Crystal; Case; Method; Remark; Vertical ionisation energy (VIE) [eV]; Adiabatic ionization potential [eV]
gaseous TiCl3(SMe); name: trichloro(methanethiolato)titanium; CCSD(T)//ωB97X-D3(BJ); not checked against measurements; 9.81; 9.32